{"formula": "Mo diffusion along the Σ13 (31-40)[0001] symmetric tilt grain boundary in hcp Ru", "xc": "PBEsol", "remark": "the same calculation in r2SCAN missed its lab check", "energy of the substitutional Mo above the most stable state of Mo there [eV]": 0.00, "energy of the pair of substitutional Mo and a vacancy on Ru sites above the most stable state of Mo there [eV]": 1.51, "energy of the Mo interstitial or interstitialcy above the most stable state of Mo there [eV]": 2.26}
{"formula": "adsorbate-free Al(111) surface", "case": "ordered monolayer of the phosphonic acid C4H11O3P (R-PO(OH)2 → RPO3H* + ½ H2, R = butyl), surface density 4.15 molecules per nm², 2 in each cell", "xc": "rev-vdW-DF2", "remark": "this kind of calculation missed its lab check; such changes were mostly too negative; a thicker slab binds a little more weakly", "change in work function on coating [eV]": -1.76}
{"formula": "interstitial H near the interface of Si3N4 on Si(001)", "case": "1.5 Å into the amorphous Si3N4 from interface 2, bonded to 1 N at charge +1, bonded to 1 Si at charge -1", "xc": "HISS", "remark": "one site in one model; shallow levels aren't counted", "stable charge across the gap of Si [e]": 1}
{"formula": "La- and H-doped o-ZrO₂ (Pca2₁), La on 3.12% of cation sites and H on 1.56% of anion sites", "case": "fully relaxed, one Zr₃₁LaO₆₃H SQS, uniform shift-across (SA) switching path through Pbcm, O passing through the cation planes", "xc": "LDA", "remark": "not checked against measurements", "switching barrier [meV per formula unit]": 130.8, "energy of the reversed state relative to the start, with the dopants left in place [meV per formula unit]": -0.1, "spontaneous polarization (half the charge switched along c) [μC/cm²]": 65.8}
{"formula": "CH₄/Mo₃Si(110) (Si termination, CH₃ precoverage 7.4 nm⁻²)", "case": "A = 1.35 nm²", "xc": "optB88-vdW//rev-vdW-DF2", "remark": "the same calculation in rev-vdW-DF2 missed its lab check on clean surfaces; the layer has a lower arrangement that the search missed", "adsorption energy (negative if bound) [eV]": -0.16, "change in adsorption energy from the clean surface (positive if weaker) [eV]": 0.02}
{"formula": "TiN", "sg": "Fm3̄m, No. 225", "case": "C in an interstitial position (Cᵢ), lowest-energy site, diamond reference for C", "xc": "r²SCAN+rVV10 on rescaled r²SCAN geometries", "remark": "not checked against measurements", "solution energy (without zero-point energy) [eV]": 5.70}
{"formula": "Ga-Zn-O in the amorphous phase (Ga:Zn at. ratio 1:5)", "case": "O atom (bonded to 4 Zn; 2.81 Å from the defect) at an O vacancy (charge 0; the missing O was bonded to 1 Ga and 3 Zn; nearest metals Zn at 1.5 Å, Zn at 1.6 Å, Zn at 1.6 Å, Ga at 2.6 Å and Zn at 3.2 Å)", "xc": "r²SCAN", "remark": "such values missed their lab check; a learned potential made the glass", "quadrupole coupling C_Q of ¹⁷O [MHz]": 1.28, "field-gradient asymmetry η": 0.82}
{"formula": "vacancy on the Ga site near the interface of Al₂O₃ and As-terminated In₀.₅Ga₀.₅As (001)", "case": "IF 1, upper As-terminated (001) In₀.₅Ga₀.₅As face against Al₂O₃, depth 2.4 Å in In₀.₅Ga₀.₅As, NN: 4 As", "xc": "HSE06", "remark": "one site in one model; the carrier is trapped on other atoms nearby", "net spin moment (charge state -2) [μB]": 1, "shortest distance across the vacancy, As-As (charge state -2) [Å]": 2.48, "largest Hirshfeld spin of one atom, on In (charge state -2) [μB]": 0.38}
{"formula": "clean (101̄0)-oriented AlN surface", "case": "surface Al atom (bonded to H and 3 N; 0.1 Å above the adsorbate-free surface's top heavy atom) beside reacted SiH3(NiPr2) (split into C6H16NSi (on Al and N) and H (on Al)), surface coverage 1.08 nm⁻²", "xc": "r²SCAN ΔSCF on r²SCAN+rVV10 geometries", "remark": "its lab check passed, but had no case like this; its calibration, in a metal, may not carry over; other products may be lower", "core-level Al 2p3/2 binding energy (from the vacuum level of the adsorbate-free surface, calibrated to one measured line) [eV]": 78.09}
{"formula": "chlorinated monoclinic HfO2(-111), with 2.3 terminal Cl and 6.9 bridging Cl per nm²", "case": "recoil ejection of O from the surface, kick along the outward normal to the O atom, which has 4 O-Hf bonds to the surface and lies 3.14 Å below the highest atom, 1.31 nm² cell at 0 K, one trajectory after a recoil of 13.65 eV", "xc": "r²SCAN molecular dynamics", "rise of the O (at 96.44 fs) [Å]": 6.51}
{"formula": "Sr/W co-substituted Pca2₁ Hf₀.₅Zr₀.₅O₂ (Sr on 3.12% of cation sites, W on 3.12% of cation sites)", "case": "σ = 0, Hf₁₅Zr₁₅SrWO₆₄ SQS (one configuration), lowest path found for P reversal of 32 f.u., no constraint on the path", "xc": "HSE06 on r²SCAN+rVV10 geometries", "remark": "not checked against measurements; its saddle is one of uniform reversal", "switching barrier [meV per formula unit]": 30.1}
{"formula": "ZrSiO₄", "sg": "I4₁/amd, No. 141", "case": "H in an interstitial position (Hᵢ), total magnetic moment 0 μB for q = +1 and 1 μB for q = 0", "xc": "HSE06", "remark": "one charge is never the lowest (negative U); such energies were too low in their lab check", "vertical photoionization energy (electron release from charge 0) [eV]": 1.54, "vertical emission energy if radiative (hole capture at charge 0) [eV]": 4.91}